## gaseous Mo(NtBu)2Cl2, name: bis(tert-butylimido)dichloromolybdenum
G0W0@ωB97X-D3(BJ)//ωB97X-D3(BJ) results
remark: not checked against measurements
binding energy of occupied level 19 (counted from the highest, with levels of like energy grouped): 22.7 eV
binding energy of occupied level 20 (counted from the highest, with levels of like energy grouped): 23.3 eV
binding energy of occupied level 21 (counted from the highest, with levels of like energy grouped): 23.9 eV
binding energy of occupied level 22 (counted from the highest, with levels of like energy grouped): 27.1 eV

## gaseous MnCp(CO)2(OH2), name: aquadicarbonyl(cyclopentadienyl)manganese
G0W0@ωB97X-D3(BJ)//ωB97X-D3(BJ) results
remark: not checked against measurements
binding energy of occupied level 19 (counted from the highest, with levels of like energy grouped): 20.0 eV
binding energy of occupied level 20 (counted from the highest, with levels of like energy grouped): 22.5 eV
binding energy of occupied level 21 (counted from the highest, with levels of like energy grouped): 27.0 eV
binding energy of occupied level 22 (counted from the highest, with levels of like energy grouped): 33.5 eV

## gaseous Fe(allyl)2, name: bis(allyl)iron
G0W0@ωB97X-D3(BJ)//ωB97X-D3(BJ) results
remark: not checked against measurements
binding energy of occupied level 19 (counted from the highest, with levels of like energy grouped): 16.2 eV
binding energy of occupied level 20 (counted from the highest, with levels of like energy grouped): 18.4 eV
binding energy of occupied level 21 (counted from the highest, with levels of like energy grouped): 21.4 eV
binding energy of occupied level 22 (counted from the highest, with levels of like energy grouped): 25.0 eV

## gaseous IrF2Cl2, name: dichlorodifluoroiridium
G0W0@ωB97X-D3(BJ)//ωB97X-D3(BJ) results
remark: not checked against measurements
binding energy of occupied level 19 (counted from the highest, with levels of like energy grouped): 16.6 eV
binding energy of occupied level 20 (counted from the highest, with levels of like energy grouped): 17.3 eV
binding energy of occupied level 21 (counted from the highest, with levels of like energy grouped): 17.8 eV
binding energy of occupied level 22 (counted from the highest, with levels of like energy grouped): 18.2 eV
binding energy of occupied level 23 (counted from the highest, with levels of like energy grouped): 18.7 eV
binding energy of occupied level 24 (counted from the highest, with levels of like energy grouped): 25.6 eV